Simulation summary

r2SCAN+rVV10 gives a Cl atom (bonded to Si, and to Zn of the surface) of intact adsorbed Si2Cl6 on InGaZnO4 (amorphous, 6.9 surface OH per nm²) (coverage 0.86 per nm²) (remark: one small patch, and a learned potential made the glass; the surface is metastable, as it has a lower form; at best metastable, as a reacted form is lower; a bond of the surface opens) a bonded Cl–Si distance of 2.26 Å, an interatomic distance of the Cl-Zn bond (adsorbate to substrate) of 2.56 Å and a height along the surface normal, measured from the adsorbate-free slab's topmost heavy atom of 0.8 Å.
r2SCAN+rVV10 predicts that the reaction Ru(chd)(CO)3 → Ru(chd)(CO)2* + CO (Ru(chd)(CO)3 = tricarbonyl(1,3-cyclohexadiene)ruthenium) at a full inhibitor layer of trimethoxy(propyl)silane (bound by Si(nPr)(OMe)3 + H* → SiC5H13O2* + CH4O; 2.8 per nm²), less one molecule per cell, on amorphous SiO2 with 4.1 OH per nm² (1.45 nm² cell) (remark: an unconfirmed saddle; one patch of a glass that a learned potential made; the slab has a lower form) has an atoms-in-molecules (AIM) charge of the reacting O atom at the transition state of -1.49 e, an atoms-in-molecules (AIM) charge of the reacting Ru atom at the transition state of 0.84 e and an atoms-in-molecules (AIM) charge of the reacting C atom at the transition state of 1.11 e.